Computed values

- gaseous GaMe3, name: trimethylgallium (TMGa): binary-encounter-Bethe (BEB) theory on Hartree-Fock orbitals with an ωB97M-V threshold (remark: not checked against measurements) electron-impact ionization rate coefficient (Maxwellian electrons, kT = 2 eV) 3.4e-16 m³/s, electron-impact ionization rate coefficient (Maxwellian electrons, kT = 3 eV) 2.6e-15 m³/s, electron-impact ionization rate coefficient (Maxwellian electrons, kT = 5 eV) 1.7e-14 m³/s, electron-impact ionization rate coefficient (Maxwellian electrons, kT = 10 eV) 8.6e-14 m³/s
- Al₃Lu in Pm3̄m, V(Al) defect: RPBE + dilute-defect thermodynamics (remark: not checked against measurements) effective formation energy at low temperature (stoichiometric crystal) 1.10 eV
- formation of [Ru(C₆H₄O₂)₂(H₂O)₂]⁻ from [Ru(C₆H₄O₂)(H₂O)₄]⁺ and C₆H₄O₂²⁻ in aqueous solution with release of 2 H₂O, ligand, in any protonation state: catecholate: ωB97M-V/C-PCM//B3LYP-D4 with no outer waters (remark: the same calculation in ωB97M-V/SMD missed its lab check) log10 of the binding constant at 25 °C 42.7
- bare W(110) surface, C atom (in C2H4O; bonded to 3 H and C, and to W of the surface) of reacted acetic acid (split into C2H4O (on W) and O (on W)), at a coverage of 0.88/nm²: RPBE ΔSCF on r2SCAN+rVV10 geometries (remark: not checked against measurements; other products may be lower) core-level C 1s binding-energy shift (relative to C bonded to 3 H and C in gaseous AcOH, after adding the adsorbate-free surface's work function) -1.94 eV
- H at an interstitial site in amorphous Ga-Zn oxide (Ga:Zn = 1:2 at. ratio), E_F at CBM, ½H₂ as reference state, 156-atom structure no. 3: HSE06 (relaxed in HSE06) (remark: a learned potential made the glass; the activation energy is too high, to judge by measurements) lowest formation energy plus long-range migration barrier (charge +1) 0.76 eV
- bare Ru(0001), tricarbonyl(1,3-cyclohexadiene)ruthenium adsorbed on a full inhibitor layer of butylphosphonic acid (bound by BuPO3H2 → PC4H10O3* + ½ H2; 5.7 per nm²), less one molecule per cell,, 1.57 nm² cell: transition-state theory on optB88-vdW//r2SCAN+rVV10 (remark: not checked against measurements; the reference layer relaxed to a lower form; with estimated vibrations) log10 of the rate constant of molecular desorption in s⁻¹ (150 °C) 11.1, log10 of the rate constant of molecular desorption in s⁻¹ (250 °C) 12.4
- amorphous In₂O₃ (a-In₂O₃), In atom (bonded to 5 O; 3.24 Å from the defect) at interstitial H (charge +1; as a hydroxyl; nearest metals In at 2.7 Å, In at 2.8 Å, In at 3.1 Å, In at 3.2 Å and In at 3.2 Å): r²SCAN (remark: not checked against measurements; a learned potential made the glass; includes a lasting rearrangement of the glass; without the cell's charged background, about 0.2 eV higher per unit of positive charge; with the core hole its sign may differ) initial-state In 1s binding-energy shift (relative to its element's mean in the defect-free film) 0.21 eV, initial-state In 1s binding-energy shift (relative to the same atom without the defect) 0.10 eV
- amorphous In-Ga-Zn-O (In:Ga:Zn = 2:2:1), O atom (of a hydroxyl; neighbours Ga at 1.88 Å (which has 4 O), Ga at 1.96 Å (4 O); H at 0.991 Å; 0.99 Å from the defect) at interstitial H (charge +1; as a hydroxyl; nearest metals Ga at 2.4 Å, Ga at 2.4 Å, In at 2.9 Å, In at 3.1 Å and Ga at 3.1 Å): r2SCAN ΔSCF (remark: a learned potential made the glass; without the cell's charged background, about 0.2 eV higher per unit of positive charge) core-level O 1s binding-energy shift (relative to its element's mean in the defect-free film) 1.69 eV
- HCOOH adsorbed on Ir(211): rev-vdW-DF2 zero-point energy change on adsorption 0.02 eV, net Bader charge on the adsorbate 0.03 e, work function change on adsorption (one adsorbate per 1.09 nm²) -0.71 eV, highest harmonic wavenumber of the adsorbate 3033 cm-1
- IGZO in P2/m, (Hᵢ–Zn(Ga)) defect complex, Ga and Zn ordered in rows, charge +1, spin 1/2, about C1 symmetry, nucleus: O with 2 Ga at 1.90 to 2.14 Å and 2 Zn at 1.98 to 2.02 Å, 2.62 Å from the atom with the most spin: r2SCAN on HSE06 geometries (remark: in a test radical the isotropic part was over 25% off the all-electron value) isotropic ¹⁷O hyperfine coupling a -9.25 MHz, axial ¹⁷O hyperfine coupling b (A∥ = a + 2b) -11.2 MHz
- contact between the (111) face of face-centered cubic iridium and the (110) face of WSi₂ in space group C11b, bottom-up, matched 3:1 in-plane cells, ≤ 2.3% lattice strain, aligned close-packed directions: PBEsol + SOC + Landauer transport (remark: the same calculation in r2SCAN missed its lab check on sharp joins of pure metals; an idealized interface; sensitive to the cell, as the crystal has few channels) specific resistance 10.6 fΩ m², mean electron reflection probability (incident from the lower Ir) 96.3 %, mean electron reflection probability (incident from the upper WSi2) 50.0 %, Landauer conductance per area 0.06902 ×10¹⁵ S/m²
- gas-phase reaction ZrCl3(NMe2) → ZrHCl3 + MeN=CH2: ωB97M(2)//PBE0-D3(BJ) (remark: not checked against measurements) reaction enthalpy at 298 K 238.1 kJ/mol
- SiI₄ on the Si-terminated C49-TiSi₂(021) surface (a < c < b): optB88-vdW//rev-vdW-DF2 (remark: the same calculation in rev-vdW-DF2 missed its lab check; some starts fell apart, so it may be short-lived) adsorption energy (negative if bound) -0.77 eV, formation energy (against HI(g), SiH4(g) and H2(g)) -3.50 eV
- gallium in Cmcm, (100) single crystal, in-plane transport perpendicular to [001], fully diffuse surface scattering (p = 0): r2SCAN + a Boltzmann size-effect model (remark: not checked against measurements; the lattice has imaginary phonons at 295 K in one or more functionals) square-wire resistivity at 295 K (5 nm wide) 29.3 μΩ cm, square-wire resistivity at 295 K (10 nm wide) 19.3 μΩ cm, square-wire resistivity at 295 K (20 nm wide) 14.4 μΩ cm
- a-SiO₂ slab with 4.1 surface OH per nm², reaction O-H* + Hf(NMe2)4 → O-Hf(NMe2)3* + HNMe2 (Hf(NMe2)4 = tetrakis(dimethylamido)hafnium) at a full inhibitor layer of 1,2,4-triazole (bound by triazole + OH* → C2H2N3* + H2O; 3.4 per nm²), less one molecule per cell,, 1.45 nm² supercell, gas pressure 10 Pa: transition-state theory on ωB97M-V//r2SCAN+rVV10 (remark: not checked against measurements; from a constrained structure, not a true saddle; one patch of a glass that a learned potential made; the slab has a lower form; with estimated vibrations) log10 of the reverse rate constant in s⁻¹ (250 °C) 9.4, log10 of the reaction probability per collision (250 °C) 0.0
- Si2ON2 in Cmc21, B on Si's site: HSE06 (remark: a lower state may be missing; not checked against measurements) zero phonon line (electron capture at charge 0) 5.54 eV, relaxation energy (electron capture at charge 0) 1.05 eV, mean phonon energy (electron capture at charge 0) 103 meV, lower bound on the Huang Rhys factor (electron capture at charge 0) 10.2, classical barrier to nonradiative capture (electron capture at charge 0) 4.81 eV, emission peak if radiative (electron capture at charge 0) 4.49 eV
- gas-phase reaction Al(CH3)F2 → AlF2 + CH3: a collision-limit estimate on PBE0-D3(BJ) with Lindemann falloff (remark: not checked against measurements) log10 of an upper bound on the rate constant in s⁻¹ (300 °C, in 100 Pa of N2) -14.0
- the aqueous cleavage of the Si-N bond of Si(NHSiH3)(NH2)2-NHSiH3 (a cluster model of silicon nitride) by F⁻, 3 further explicit waters, etchant at 1 mol/L, associative path: ωB97M-V/C-PCM//B3LYP-D4 (remark: this method missed its lab check) Gibbs energy of the reactant complex relative to the separated reactants (25 °C) 32.1 kJ/mol, Gibbs energy of the first transition state relative to the separated reactants (Si-F forms, 25 °C) 56.0 kJ/mol, Gibbs energy of the first intermediate relative to the separated reactants (adduct, 25 °C) 40.3 kJ/mol, Gibbs energy of the second intermediate relative to the separated reactants (adduct, 25 °C) 72.4 kJ/mol, Gibbs energy of the third transition state relative to the separated reactants (Si-N breaks, 25 °C) 81.9 kJ/mol, Gibbs energy of the product complex relative to the separated reactants (25 °C) 9.3 kJ/mol
- isolated Ar⁰–Cr⁰ atom pair, head-on approach along the lowest potential curve found, at the stated c.m. energy: scalar-relativistic CCSD(T) (remark: not checked against measurements; less sure, as one determinant describes the pair poorly) distance of closest approach (at 10 eV) 1.537 Å
- anatase TiO2 with 2 In for Ti and 1 O vacancy in 12 formula units, lowest arrangement found, stress-free, space group P1, the ideal anatase cell's axes a ≤ b, single domain at 0 K and fixed strain: PBEsol (remark: the same calculation in r2SCAN+rVV10 missed its lab check) lowest principal static permittivity 21.6, middle principal static permittivity 39.5, highest principal static permittivity 43.0
- non-crystalline Si₃N₄ with 4.3 surface NH₂ and 4.3 surface NH per square nanometer, reaction N-H* + HfCp2Me2 → N-Hf(C5H5)2Me* + CH4 (HfCp2Me2 = bis(cyclopentadienyl)dimethylhafnium), lateral cell area: 1.16 nm²: r2SCAN+rVV10 (remark: this method missed its lab check on barriers; its edge-sharing tetrahedra may be unusually reactive; one patch of a glass that a learned potential made; the slab has a lower form) activation barrier (from the adsorbed state) 0.92 eV, transition-state energy (relative to the separated reactants) 0.06 eV
- the gas-phase ion-pair formation e⁻ + ZrCl4(AsH3) → ZrCl4⁻ + AsH3⁺ + e⁻: B2GP-PLYP-D3(BJ)//ωB97X-D3(BJ) (remark: not checked against measurements) thermochemical threshold energy at 0 K 8.56 eV
- Mn substituting for Si at the (112)[1-10] symmetric tilt grain boundary in C11b MoSi2, one solute atom per 0.82 nm²: r²SCAN (remark: not checked against measurements; the solute relaxes over 1 Å off that site) segregation energy from a substitutional site in bulk MoSi2 (negative if bound) (most stable site) -0.67 eV
- amorphous In-Ga-Zn-O (In:Ga:Zn = 4:1:1), In atom (neighbours O at 2.03, 2.06, 2.06 and 2.11 Å; nearest metal Zn at 3.15 Å; 2.37 Å from the defect) at an O vacancy (charge +2; the missing O was bonded to 3 In and 1 Ga; nearest metals In at 2.2 Å, In at 2.4 Å, Ga at 2.6 Å, In at 2.8 Å and In at 3.8 Å): LAK on r2SCAN geometries (remark: such values missed their lab check, which had only other elements; a learned potential made the glass; the sign means little, as η is near 1) quadrupole coupling C_Q of ¹¹⁵In 201 MHz, field-gradient asymmetry η 1
- three-step thermal Rh ALD on Rh(111) (Rh(acac)(COD) → CH₃CH₂I → H₂), doses: 10 Pa for 2 s then 100 Pa for 10 s then 100 Pa for 10 s, with 5 s purges, acac: acetylacetonate, cod: 1,5-cyclooctadiene: a mean-field microkinetic model on optB88-vdW//rev-vdW-DF2 (worse than guessing on published processes) (remark: this model missed its lab check; the model has no sink for the precursor's carbon, so any that stays limits growth; no sign that the precursor is stable) highest temperature of the ALD window (scanned from 50 to 400 °C) 400 °C
- [Ru(C₂H₇NO)(H₂O)₄]²⁺ dissolved in water, octahedral, singlet, ligand bound by 1 alcohol OH and 1 amine N, protonated at coordinated alcohol O; ligand, in any protonation state: ethanolamine: ωB97M-V/SMD//B3LYP-D4 with no outer waters HOMO energy -8.196 eV, LUMO energy (may be a diffuse state) 0.422 eV, continuum solvation energy -848.3 kJ/mol, dipole moment (about the center of mass) 3.40 D
- the reaction Sc(MeCp)3(g) + 3 Al(CH3)3(g) → Al3Sc(s) + 9/2 cyclo[C(CH2)CHCHCHCH](g) + 21/2 H2(g): ωB97M(2) with measured sublimation enthalpies and rev-vdW-DF2's formation energy of the solid (remark: the same calculation in ωB97M-V missed its lab check) reaction enthalpy at 298 K 11.14 eV
- Ti_Hf substitution in the TiN(001)/amorphous HfO₂/TiN(001) sandwich, 2.1 Å from the outermost atomic plane of the electrode at interface 1, coordinated by 1 N and 5 O, 8.6×10¹³ cm⁻²: LAK (remark: one site in one model; only its sign was checked against measurements) shift of the electron barrier (positive if the effective work function rises) 0.16 eV
- substitutional Cl on the P site in freestanding single-layer black phosphorus: rev-vdW-DF2 (remark: such values missed their lab check) transition level above valence band (0/-1) 1.22 eV, transition level below conduction band (0/-1) -0.44 eV, transition level relative to the vacuum level (0/-1) -3.94 eV
- decomposition of adsorbed Al(acac)I2 to adsorbed Al(acac)I plus one I adatom on the Al/Ni termination of NiAl(110), acac: acetylacetonate: optB88-vdW//rev-vdW-DF2 (remark: this method puts whole depositions too far uphill) reaction energy (each species adsorbed separately) -0.93 eV
- an isolated pair of neutral Al and Rh atoms, lowest electronic state found, classical scattering by the repulsive part of the potential, Al striking Rh at rest, by laboratory energy: scalar-relativistic r2SCAN (remark: not checked against measurements) nuclear stopping cross section (at 126 eV) 148 eV Å², nuclear stopping cross section (at 379 eV) 272 eV Å², nuclear stopping cross section (at 1262 eV) 451 eV Å², nuclear stopping cross section (at 3787 eV) 650 eV Å²
- perovskite SrTiO3 with 1 Ga for Ti and 1 interstitial H in 8 formula units, lowest arrangement found, stress-free, space group Pm: DD-PBE0 on r2SCAN+rVV10 geometries (remark: not checked against measurements; its symmetry isn't settled) calculated band gap 3.47 eV